First-principles data

Calculations on YIr2 on InAs(001) with r²SCAN with HSE06 band edges (remark: this method failed its lab check) yield an electron injection barrier of -0.57 eV and a hole injection barrier of 0.82 eV.
Calculations on SiO$_2$(001) (P4$_1$2$_1$2) grown on MgS(100) with r²SCAN+rVV10 yield a work of separation (WoS) of 1.74 J m⁻², a shortest distance across the interface of 1.96 Å and an interface dipole potential of 1.77 eV.
Calculations on GaN(10$\bar{1}$0) contacted by Pt$_7$Cu with r2SCAN yield a specific interfacial energy of 1.54 J m⁻².
Calculations on amorphous Dy1O0.91N0.39 on GaN with r2SCAN (remark: a learned potential made the glass) yield a volumetric mass density of the gate dielectric of 8.134 g/cm^3 and an electronic contribution to the insulator's dielectric constant of 4.630.
Calculations on PtIn$_2$(110) grown on GaSb(110) with r²SCAN+rVV10 yield a shortest distance across the interface of 2.67 Å and an interface dipole potential of 0.15 eV.
With r²SCAN+rVV10, we obtain for a vertical WSTe/phosphorene heterostructure of monolayers an interface binding energy of 18.79 meV/Å^2, a vdW gap width of 3.725 Å and an interface dipole energy of -0.155 eV.
Calculations on Fm-3m NiSi2(111) on R-3c AlF3(10-11) with r²SCAN+rVV10 yield a shortest distance across the interface of 1.80 Å and an interface dipole potential of -2.52 eV.
Calculations on BaSiF$_6$(10$\bar{1}$0) grown on ferroelectric orthorhombic ZrO$_2$(100) with r²SCAN+rVV10 yield a work of separation (WoS) of 0.60 J m⁻², a shortest distance across the interface of 2.38 Å and an interface dipole potential of -0.47 eV.
Calculations on an InAs/CdSe heterostructure, pseudomorphic on GaSb(110) with HSE06 + spin-orbit coupling yield a VBO (InAs − CdSe) of 0.825 eV, a calculated band gap of InAs of 0.253 eV and a calculated band gap of CdSe of 1.389 eV.
Calculations on Ni(001)/zircon-type HfSiO$_4$(100) with r²SCAN+rVV10 yield an interfacial spacing d of 1.65 Å.
Calculations on an InAs$_{0.125}$P$_{0.875}$/In$_{0.8125}$Al$_{0.1875}$As heterostructure, pseudomorphic on InP(001) with HSE06 + spin-orbit coupling yield a CBO (In$_{0.8125}$Al$_{0.1875}$As − InAs$_{0.125}$P$_{0.875}$) of -0.142 eV, a VBO (InAs$_{0.125}$P$_{0.875}$ − In$_{0.8125}$Al$_{0.1875}$As) of -0.341 eV, a calculated band gap of InAs$_{0.125}$P$_{0.875}$ of 1.234 eV and a calculated band gap of In$_{0.8125}$Al$_{0.1875}$As of 0.751 eV.
With r²SCAN+rVV10 with HSE06 band edges, we obtain for the cubic PbTiO$_3$(110)/P(010) heterojunction a VBO (PbTiO$_3$ − P) of -2.49 eV and a CBO (PbTiO$_3$ − P) of -0.18 eV.
With r²SCAN+rVV10, we obtain for CuAu(101)/Co2Si-type Ni$_2$Si(101) an interfacial cleavage energy of 2.99 J m⁻², a work of adhesion (limited to the metal's work of cohesion) of 2.81 J m⁻², a Young–Dupré contact angle of 0 ° and an interfacial spacing d of 1.79 Å.
With r2SCAN, we obtain for ZnO(000$\bar{1}$) contacted by RhSn$_2$ a specific interfacial energy of 1.01 J m⁻².
With r²SCAN+rVV10 with HSE06 band edges, we obtain for the SrMg$_2$Sb$_2$(0001)/Y$_2$SiO$_5$(11$\bar{1}$) heterojunction a VBO (SrMg$_2$Sb$_2$ − Y$_2$SiO$_5$) of 4.49 eV and a CBO (SrMg$_2$Sb$_2$ − Y$_2$SiO$_5$) of -0.78 eV.
Calculations on amorphous SiO$_2$/predominantly crystalline HfO$_2$ with an oxide layer of 50% beryllium and 50% cesium with r2SCAN (remark: a learned potential made the glass) yield a shift in threshold voltage of -1.373 V, a change in thickness on adding the layer of 2.528 Å and an energy per cation relative to the crystalline oxide of -0.844 eV.
Calculations on Cu$_2$ZnSiS$_4$(010) grown on hexagonal ZnS(10$\bar{1}$0) [4H polytype] with r²SCAN+rVV10 yield a work of separation (WoS) of 0.57 J m⁻², a shortest distance across the interface of 2.29 Å and an interface dipole potential of -0.35 eV.
Calculations on P63/mmc Hf(10-11) on I41/amd Sn(100) with r²SCAN+rVV10 yield a work of separation (WoS) of 3.11 J m⁻², a shortest distance across the interface of 2.99 Å and an interfacial contact potential of -0.09 eV.
Calculations on Bi(0001) grown on Bi$_2$Se$_3$(0001) with r²SCAN+rVV10 yield a shortest distance across the interface of 3.16 Å and an interface dipole potential of -0.41 eV.
With r²SCAN+rVV10, we obtain for R-3c Cr2O3(01-12) on P63mc GaN(11-20) a work of separation (WoS) of 2.93 J m⁻², a shortest distance across the interface of 1.93 Å and an interface dipole potential of -0.18 eV.
With r²SCAN+rVV10, we obtain for Ru(0001)/rhombohedral perovskite-type LaAlO$_3$(11$\bar{2}$0) an interfacial spacing d of 1.89 Å.
With r²SCAN+rVV10 with HSE06 band edges, we obtain for the Sr$_2$ZnN$_2$(001)/InGa$_3$N$_4$(010) [wurtzite (11-20)] heterojunction a VBO (Sr$_2$ZnN$_2$ − InGa$_3$N$_4$) of -0.35 eV and a CBO (Sr$_2$ZnN$_2$ − InGa$_3$N$_4$) of -0.92 eV.
With HSE06 + spin-orbit coupling, we obtain for an In$_{0.375}$Ga$_{0.625}$As$_{0.4375}$P$_{0.5625}$/Al$_{0.1875}$Ga$_{0.8125}$As$_{0.75}$P$_{0.25}$ heterostructure, pseudomorphic on GaAs(001) a CBO (Al$_{0.1875}$Ga$_{0.8125}$As$_{0.75}$P$_{0.25}$ − In$_{0.375}$Ga$_{0.625}$As$_{0.4375}$P$_{0.5625}$) of 0.264 eV, a VBO (In$_{0.375}$Ga$_{0.625}$As$_{0.4375}$P$_{0.5625}$ − Al$_{0.1875}$Ga$_{0.8125}$As$_{0.75}$P$_{0.25}$) of -0.008 eV, a calculated band gap of In$_{0.375}$Ga$_{0.625}$As$_{0.4375}$P$_{0.5625}$ of 1.476 eV and a calculated band gap of Al$_{0.1875}$Ga$_{0.8125}$As$_{0.75}$P$_{0.25}$ of 1.731 eV.
Calculations on the MgO(100)/InGaAs$_2$(001) [zincblende (100)] heterojunction with r²SCAN+rVV10 with HSE06 band edges yield a VBO (MgO − InGaAs$_2$) of -3.21 eV and a CBO (MgO − InGaAs$_2$) of 2.93 eV.